MoP [P-6m2], dissolved Ta, rich limits set by the pure elements or spontaneous vacancies, ignoring other compounds
functional: RPBE on r2SCAN geometries
remark: the same calculation in r2SCAN missed its lab check; this route is in doubt
Q (V_Mo mechanism, equilibrium, Mo-rich, from the most stable site): 5.94 eV
equilibrium activation energy for diffusion by the Mo vacancy mechanism, relative to its most stable site (P-rich limit): 4.69 eV

MoC [P-6m2], dissolved Os, rich limits set by the pure elements or spontaneous vacancies, ignoring other compounds
functional: optB86b-vdW on r2SCAN geometries
remark: the same calculation in r2SCAN missed its lab check
Q (V_Mo mechanism, equilibrium, Mo-rich, from the most stable site): 9.24 eV
equilibrium activation energy for diffusion by the Mo vacancy mechanism, relative to its most stable site (C-rich limit): 8.79 eV

MoN [Pnma], Hf in solid solution, chemical-potential range limited by precipitation of the pure elements or by vacancies forming spontaneously, without other compounds as competing phases
functional: PBEsol on r2SCAN geometries
remark: the same calculation in r2SCAN missed its lab check; the perfect host can distort, which makes this less sure; this route is in doubt
Q (V_Mo mechanism, equilibrium, Mo-rich, from the most stable site): 3.99 eV
equilibrium activation energy for diffusion by the Mo vacancy mechanism, relative to its most stable site (N-rich limit): 2.92 eV